Simulation summary

When Fe7Al27N34 in C222 is calculated with r²SCAN, the incompressibility is 201 GPa.

We ran r²SCAN on TaCo3B2 in R-3m and found that its incompressibility is 309 GPa.